With transition-state theory on RPBE with r2SCAN+rVV10's prefactor, we obtain for a single Bi adatom at a B step (with a triangular microfacet) of Cu(111) (remark: the same calculation in r2SCAN+rVV10 missed its lab check on barriers) a per-path rate constant for hopping along the foot of the step at 25 °C of 1.8e+07 s⁻¹, a per-path rate constant for hopping along the foot of the step at 100 °C of 1.6e+08 s⁻¹, a per-path rate constant for hopping along the foot of the step at 250 °C of 2.1e+09 s⁻¹ and a per-path rate constant for hopping along the foot of the step at 400 °C of 8.5e+09 s⁻¹. Calculations on Ta at an interstitial site in ordered Ga0.25Al0.75P [#215] (alloy with ordered site occupancies, growth conditions best suited to forming the defect, μ_Ta − μ_Ta(elemental) = -1 eV) with r2SCAN with HSE06 band edges (remark: a lower state may be missing; the defect may not keep this charge in a larger cell; an unsure finite-size correction; not checked against measurements) yield a defect formation energy at the valence band maximum (q = +4) of 2.51 eV. Calculations on an isolated Ti adatom on Ir(111) under 1.5% biaxial tensile strain with r2SCAN+rVV10 (remark: not checked against measurements) yield an adatom migration barrier for hopping in the most favourable direction of 0.453 eV. With DD-r2SCAN, we obtain for Al-site Re in wurtzite AlN (overall spin moment 5 μB when the defect charge is -1, 4 μB when it is -2, metastable arrangement when it is -2) (remark: such values missed their lab check) a Franck–Condon shift dFC in charge state -1, from the geometry of charge state -2 of 0.86 eV, a dimensionless Huang–Rhys coupling constant S for the defect relaxing in charge state -1 from its charge -2 geometry of 39, an energy of the effective phonon mode at charge -1, 1D configuration coordinate for the -1/-2 transition of 18 meV, a Franck–Condon shift dFC in charge state -2, from the geometry of charge state -1 of 0.81 eV, a dimensionless Huang–Rhys coupling constant S for the defect relaxing in charge state -2 from its charge -1 geometry of 29 and an energy of the effective phonon mode at charge -2, 1D configuration coordinate for the -1/-2 transition of 22 meV.